[r2SCAN] TiPd6Pt (P4/mmm): shear modulus of elasticity = 64.7 GPa, Young's modulus E = 175 GPa, ν = 0.35, crystallographic density D_x = 12.3 g cm⁻³, bulk modulus under hydrostatic loading = 201 GPa, universal anisotropy index A^U = 1.3
[r2SCAN+U] TaVO4 (P2/c): shear modulus of elasticity = 90.6 GPa, Young's modulus E = 239 GPa, ν = 0.32, crystallographic density D_x = 7.48 g cm⁻³, bulk modulus under hydrostatic loading = 219 GPa, universal anisotropy index A^U = 0.33